DFT results

| Compound | Case | Theory | Remark | Result |
|---|---|---|---|---|
| bixbyite Y2O3 | Ca-Hf pair (Ca_Y–Hf_Y), most favourable atomic arrangement for each defect charge | HSEsol | the supercell may bias an open shell's anisotropy; not checked against measurements | minimum principal component of the elastic dipole tensor, charge state +1, Fermi level at the valence band maximum (positive for expansion) -6.9 eV; intermediate principal value of the elastic dipole tensor (positive = expansive) for charge state +1, Fermi level at the VBM -3.9 eV; elastic dipole tensor, max. principal value (q = +1, E_F at VBM, > 0 for expansion) -2.7 eV |
| hafnon (HfSiO4) | Al-vacancy pair (Al_Si–Vac_O), most favourable atomic arrangement for each defect charge | DD-r2SCAN | the pair may not be bound; not checked against measurements | minimum principal component of the elastic dipole tensor, charge state -1, Fermi level at the valence band maximum (positive for expansion) -2.4 eV; intermediate principal value of the elastic dipole tensor (positive = expansive) for charge state -1, Fermi level at the VBM 1.8 eV; elastic dipole tensor, max. principal value (q = -1, E_F at VBM, > 0 for expansion) 6.0 eV |